| Compound | System | Functional | Remark | Thermochemical threshold energy at 0 K [eV] |
|---|---|---|---|---|
| gas-phase DEA channel Ir(O$_{2}$CH)$_{2}$ + e⁻ → Ir(O$_{2}$CH) + O$_{2}$CH⁻ | - | PBE0-D3(BJ)//ωB97X-D3(BJ) | not checked against measurements; a ground state's spin is unsure | 1.59 |
| F⁻ formation from gaseous HfFCl$_{3}$ by electron-induced ion-pair dissociation, leaving HfCl$_{3}$⁺ | - | PBE0-D3(BJ)//ωB97X-D3(BJ) | not checked against measurements | 11.24 |
| gas-phase dissociative electron attachment e⁻ + Pd(allyl)2 → Pd(allyl)⁻ (rearranged) + allyl | - | B2GP-PLYP-D3(BJ)//ωB97X-D3(BJ) | not checked against measurements | 2.14 |
| gas-phase electron-impact dissociative ionization BH(NH$_{3}$) + e⁻ → NH$_{3}$⁺ + BH + 2e⁻ | - | CCSD(T)//ωB97X-D3(BJ) | not checked against measurements; a ground state's spin is unsure; spin-contaminated | 10.66 |
| gas-phase dissociative ionization e⁻ + SnMe(NMe2)2 → Sn(NMe2)2⁺ + CH3 + 2 e⁻ | - | PBE0-D3(BJ)//ωB97X-D3(BJ) | not checked against measurements | 7.95 |
| B(OH)$_{2}$⁻ + Cl dissociation channel of electron attachment to an isolated BCl(OH)$_{2}$ molecule | - | r2SCAN-D4//ωB97X-D3(BJ) | not checked against measurements | 4.83 |
| gas-phase electron-impact dissociative ionization ZrF$_{2}$(OH) + e⁻ → OH⁺ + ZrF$_{2}$ + 2e⁻ | - | B2GP-PLYP-D3(BJ)//ωB97X-D3(BJ) | not checked against measurements; a ground state's spin is unsure | 18.72 |
| MoH$_{2}$F⁺ (rearranged) + F + 2e⁻ channel in the electron ionization of gas-phase MoH$_{2}$F$_{2}$ | - | ωB97M-V//ωB97X-D3(BJ) | not checked against measurements; a ground state's spin is unsure | 13.50 |
| OH⁻ + O dissociation channel of electron attachment to an isolated HO$_{2}$ molecule | parent molecule: hydroperoxyl radical | B2GP-PLYP-D3(BJ)//ωB97X-D3(BJ) | not checked against measurements | 0.90 |
| gas-phase dissociative ionization e⁻ + SnCpMe3 → SnCpMe2 + CH3⁺ + 2 e⁻ | - | PBE0-D3(BJ)//ωB97X-D3(BJ) | not checked against measurements | 12.79 |
| gas-phase dissociative ionization e⁻ + Nb(NtBu)F3 → NbF3 + NtBu⁺ (rearranged) + 2 e⁻ | - | r2SCAN-D4//ωB97X-D3(BJ) | not checked against measurements; a ground state's spin is unsure | 11.51 |
| dissociative (e,2e) reaction of gas-phase CHBrI leading to neutral CBrI and the H⁺ ion | - | PBE0-D3(BJ)//ωB97X-D3(BJ) | not checked against measurements | 17.53 |
| gas-phase dissociative electron attachment e⁻ + n-C5H12 → CH3CH2CH2CH2CH2⁻ + H | parent molecule: pentane | CCSD(T)//ωB97X-D3(BJ) | not checked against measurements | 4.28 |
| the gas-phase dissociative electron attachment e⁻ + Si(NHtBu)2 → Si(NHtBu) + NHtBu⁻ | - | r2SCAN-D4//ωB97X-D3(BJ) | not checked against measurements | 3.07 |
| gas-phase DEA reaction TaF$_{5}$(AsH$_{3}$) + e⁻ → TaF$_{4}$(AsH$_{3}$) + F⁻ | - | r2SCAN-D4//ωB97X-D3(BJ) | not checked against measurements | 2.98 |
| gas-phase dissociative electron attachment e⁻ + SiCl3(OMe) → SiCl2(OMe)⁻ + Cl | - | ωB97M-V//ωB97X-D3(BJ) | not checked against measurements | 2.21 |
| gas-phase dissociative electron attachment e⁻ + Ta(vinyl)Cl4 → Ta(vinyl)Cl3⁻ (rearranged) + Cl | - | PBE0-D3(BJ)//ωB97X-D3(BJ) | not checked against measurements | 1.54 |
| gas-phase dissociative ionization e⁻ + MoO2Cl(OMe) → MoOCl(OMe)⁺ + O + 2 e⁻ | - | PBE0-D3(BJ)//ωB97X-D3(BJ) | not checked against measurements | 14.31 |
| the gas-phase dissociative electron attachment e⁻ + SnMeI3 → SnMeI2⁻ + I | - | B2GP-PLYP-D3(BJ)//ωB97X-D3(BJ) | not checked against measurements | -0.63 |
| ReF$_{5}$⁻ + F dissociation channel of electron attachment to an isolated ReF$_{6}$ molecule | - | PBE0-D3(BJ)//ωB97X-D3(BJ) | not checked against measurements | 0.71 |
| C$_{6}$F$_{5}$⁺ + H + 2e⁻ channel in electron ionization of gaseous C$_{6}$HF$_{5}$ | parent molecule: pentafluorobenzene | PBE0-D3(BJ)//ωB97X-D3(BJ) | a ground state's spin is unsure | 14.44 |
| the gas-phase dissociative ionization e⁻ + MoO2(acac)2 → MoO2(acac)⁺ + acac + 2 e⁻ | acac: acetylacetonato | PBE0-D3(BJ)//ωB97X-D3(BJ) | not checked against measurements | 10.17 |
| gas-phase DI process e⁻ + MoBr(CO)₃ → 2e⁻ + MoBr(CO)₂⁺ + CO | - | CCSD(T)//ωB97X-D3(BJ) | not checked against measurements; a ground state's spin is unsure | 9.70 |
| In(OH)⁺ + O + 2e⁻ channel in electron ionization of gaseous InO(OH) | - | CCSD(T)//ωB97X-D3(BJ) | not checked against measurements | 11.56 |